First-principles data

HSE06@PBE run on Bi3SbSe2Te4, neutral Te vacancy (next to 1 Bi and 2 Sb) in a sheet, 20-atom cell (remark: doubtful) finished: conduction band minimum below the vacuum level = 4.59 eV
HSE06@PBE run on Bi1 Sb1 Se1 Te2 (R3m, no. 160), isolated sheet, 1 layer (remark: doubtful) finished: conduction band minimum below the vacuum level = 4.10 eV